ZrSi in Cmmm was studied in GGA-PBEsol, where its mean density of states in a window of roughly ±0.2 eV centred on EF equals 0.469 states/eV per atom and its mean carrier speed at the Fermi energy equals 4.791 10⁵ m/s.